Simulation summary

We ran HSE06 on an O vacancy close to the interface between SiO$_2$ and 4H-SiC(1$\bar{1}$00) (a-SiO$_2$ side, 5.5 Å from interface 1, site with 2 Si nearest neighbors) (remark: one site in one model; this method missed its lab check; includes rebonding) and found that its ΔQ (+2/0) is 9.2 amu^½ Å.

We ran r2SCAN with HSE06 band edges on palladium replacing aluminum (Pd$_\text{Al}$) in Al$_7$GaN$_8$ (space group Cm) (ordered alloy, Wyckoff position 2a, coordinated by 4 N at an average distance of 1.90 Å) (remark: less sure for a partly filled d or f shell; the host's gap may be too narrow) and found that its (2+/+) level relative to the valence band maximum is 0.44 eV, its (2+/+) level's depth below the conduction band minimum is 4.79 eV, its (+/0) level relative to the valence band maximum is 1.29 eV, its (+/0) level's depth below the conduction band minimum is 3.94 eV, its (0/-) level relative to the valence band maximum is 2.69 eV and its (0/-) level's depth below the conduction band minimum is 2.54 eV.

We ran r2SCAN on Mg diffusion along the coincidence interface of Ir(111) with O-terminated α-quartz SiO2(0001) (matched at 13:4 surface cells, rotated by 13.9°, SiO2 strained by -0.4% and -0.4%) (remark: this method missed its lab check; an idealized interface; may depend on the cell's width; metastable, as the host can rebuild around the defect; the defect probably lies lower away from the interface) and found that its segregation energy from the energetically most favorable site in bulk iridium (negative if exothermic) is -3.13 eV.

We ran r2SCAN with a full core hole on an O atom (neighbours Ga at 1.87 Å (which has 5 O), Zn at 1.97 Å (4 O), In at 2.18 Å (6 O), In at 2.49 Å (6 O)) in amorphous In-Ga-Zn oxide (In:Ga:Zn = 2:1:3) (defect-free, quenched sample 6, 1 eV broadening, energy scale calibrated to ZnO's measured peak) (remark: not checked against measurements; a learned potential made the glass) and found that its oxygen K-edge photoabsorption cross section at peak 1 of 5 is 0.79 Mb, its O K-edge absorption cross section at the 2nd of 5 peaks is 0.74 Mb, its O K-edge absorption cross section at the 3rd of 5 peaks is 0.62 Mb, its σ$_{peak}$ (O K-edge, peak 4 of 5) is 0.58 Mb and its σ$_{peak}$ (O K-edge, peak 5 of 5) is 0.46 Mb.